Computed values

HSE predicts that F_P in cubic gallium(III) phosphide (neutral, F relaxed off the site, like an interstitial beside a vacancy) has a F self-force constant along the softest principal axis of 1.6 eV/Å², an on-site IFC of F (intermediate axis) of 3.0 eV/Å² and an on-site force constant of F along the stiffest direction of 7.8 eV/Å².